DFT results

Hf2SSe2Te (space group P3m1, #156), -0.75% strain applied along the [11-20] axis by BEEF-vdW → density of states within about 0.2 eV of the Fermi level 0.224 states/eV per atom, energy relative to the unstrained cell 0.438 meV/atom, uniaxial stress, positive in tension -0.617 GPa
PtTa2S3Se3 (space group P3m1) by r2SCAN+rVV10 (remark: without LO-TO splitting) → highest zone-center phonon frequency 354 cm-1
KRb3Cl4F4 (space group Amm2, #38), sheared by +5.4% between the [001] and [100] axes by r²SCAN → energy relative to the unstrained cell 0.888 meV/atom, shear stress 0.221 GPa
LaLuCo2Si2 (space group Imma, #74) by PBEsol → elastic Debye temperature 271.2 K
La3Sb2Se (space group P-3m1, #164) by WC → density of states within about 0.2 eV of the Fermi level 0.389 states/eV per atom
V2Ni (space group Fmmm, #69), biaxial ε∥ = +1%, (010) plane by PBEsol → density of states within about 0.2 eV of the Fermi level 1.001 states/eV per atom, mean Fermi velocity 3.363 10⁵ m/s, energy relative to the unstrained cell 2.299 meV/atom, mean in-plane stress, positive in tension 2.857 GPa
Al2PSb (space group R3m), at 3 GPa by PBEsol → lowest optical phonon at the zone centre (negative if imaginary) 35.50 cm⁻¹, mean lattice thermal conductivity at 300 K 15.14 W/(m K), lattice thermal conductivity across the c axis at 300 K 18.74 W/(m K), mean lattice thermal conductivity at 300 K with a single isotope of each element 15.27 W/(m K)
CsKPdCl4 (space group Pmmm, #47), biaxial ε∥ = +3%, (001) plane by B3PW91 → calculated band gap 3.57 eV